First-principles data

Within r2SCAN+rVV10, Ba2Al2Bi3 (space group C2/m) is found to have an elastic stiffness C11 of 55.0 GPa, an elastic stiffness C12 of 13.5 GPa, an elastic stiffness C13 of 15.2 GPa, an elastic stiffness C22 of 48.1 GPa, an elastic stiffness C23 of 34.5 GPa and an elastic stiffness C33 of 51.0 GPa. Ni2GeF8 (space group C2/m) was studied in r2SCAN+U, where its hole effective mass along the a axis equals 12 m_e and its hole effective mass along b equals 20 m_e. Within r²SCAN, LaMg2Ge2 (space group P4/mmm) is found to have an ε1 at 633 nm of 3.0 and an optical dielectric constant (imaginary part, 633 nm) of 25. NbVNi14 (space group P4/mmm, tetragonal) was studied in r²SCAN, where its N_4d(EF) of Nb in states/(eV·Nb atom) equals 0.26, its N_3d(EF) of V in states/(eV·V atom) equals 0.68 and its N_3d(EF) of Ni in states/(eV·Ni atom) equals 0.86. CrHfTiO6 (space group P42nm) was studied in r2SCAN+U, where its electron effective mass in the ab plane equals 5.3 m_e and its electron effective mass me* along the c direction equals 3.5 m_e. Within r²SCAN, Sc2CoRhGa4 (space group Amm2, orthorhombic) is found to have an average Sc Bader charge of 1.58 e, an average Co Bader charge of -0.82 e, an average Rh Bader charge of -1.37 e and an average Ga Bader charge of -0.24 e. Rb2PuO4 (space group I4/mmm, tetragonal) was studied in HSE, where its calculated min. direct gap equals 2.73 eV. Within HSE, Mg3PtO2(BO3)2 (space group C2/m, monoclinic) is found to have a calculated min. direct gap of 4.30 eV, a calculated band gap with SOC of 4.17 eV and a calculated Eg^dir (with SOC) of 4.32 eV. Within r2SCAN+rVV10, C6H6As2Cl4N2 (space group P-1, triclinic) is found to have a conduction-band density-of-states effective mass of 1.7 m_e, a NC (300 K) of 5.7e+19 per cm³, an energy distance from the lowest conduction band to the next of 0.16 eV, a hole mass of 5.5 m_e, a density of states effective mass of holes of 9.1 m_e and a hole effective density of states (Nv) at 300 K of 6.9e+20 per cm³. La2Ni9Ge (space group Cmmm, orthorhombic) was studied in r²SCAN, where its ħω_p equals 2.77 eV, its root-mean-square Fermi velocity equals 2.48 ×10⁵ m/s, its ρλ equals 17.9 ×10⁻¹⁶ Ω m², its smallest principal plasma frequency equals 2.57 eV, its max. plasma freq. equals 3.02 eV and its ρλ product along the best axis equals 14.9 ×10⁻¹⁶ Ω m². Ca5PoSe4 (space group I4/m) was studied in r2SCAN+rVV10, where its average Ca Bader charge equals 1.49 e, its average Po Bader charge equals -1.39 e and its average Se Bader charge equals -1.51 e. Within r²SCAN, Ta4Fe7Ge6 (space group Im-3m, cubic) is found to have a logarithmic volume derivative of the magnetic moment of 2.11 and a B of 167 GPa.